{"compound": "Co2GaSn3", "space_group": "Fmm2", "method": "BEEF-vdW", "cell volume per atom [Å³ per atom]": 17.8}
{"compound": "orthorhombic TaLaN2O", "space_group": "Pbcm", "system": "neutral tantalum monovacancy, 40-atom cell", "method": "DFT-r2SCAN", "mean outward displacement of first-shell atoms from the defect site [Å]": 0.061, "largest displacement magnitude among host-lattice atoms [Å]": 0.223}
{"compound": "tetragonal GdTe2 (gadolinium ditelluride)", "space_group": "P4/nmm", "system": "(100) surface plane, 11.0 Å film", "method": "DFT-PBEsol", "maximum spin magnetic moment on a single atom [μ_B]": 6.948}
{"compound": "monoclinic Sc5YP6(010) slab", "space_group": "C2/m", "system": "16.9 Å film", "method": "DFT-r2SCAN", "density of states within about 0.2 eV of the Fermi energy [states/eV per atom]": 0.179}
{"compound": "orthorhombic PtRuMoTa", "space_group": "Pmmm", "method": "PBEsol+DMFT", "calculated E_gap [eV]": 0.00}
{"compound": "monoclinic Mo4W3Ta4", "space_group": "C2/m", "system": "neutral tantalum-on-molybdenum antisite defect (next to 3 Mo, 2 Ta and 3 W), 44-atom cell, from the pure elements", "method": "rev-vdW-DF2", "remark": "doubtful: it includes the strain energy of another functional's geometry", "formation enthalpy [eV]": -0.12}
{"compound": "monoclinic Pt4S2Se3Te3", "space_group": "Pm", "system": "neutral selenium monovacancy (site 1 of 3), 24-atom cell, from the pure elements", "method": "DFT-HSE06", "remark": "doubtful: it includes the strain energy of another functional's geometry", "formation enthalpy [eV]": 1.46}
{"compound": "B1 cadmium sulphide", "system": "titanium at the cadmium position, 1 in 27", "method": "vdW-DF-C09", "remark": "doubtful: the moment doesn't fit the electron count, so bands are partly filled on this k-mesh", "net μ_spin per cell [μ_B]": 1, "maximum spin magnetic moment on a single atom [μ_B]": 0.933}